{"compound": "GeSi2Te5", "space_group": "C2/m, monoclinic", "method": "r²SCAN+rVV10", "crystal density [g/cc]": 4.68, "energy relative to competing phases [meV per atom]": 54, "E_coh [eV per atom]": 3.30}
{"compound": "InTi2RuO5", "space_group": "Pm", "method": "r²SCAN+U", "crystal density [g/cc]": 5.49, "energy relative to competing phases [meV per atom]": 93, "electronic DOS g(EF) [per eV per atom]": 0.14}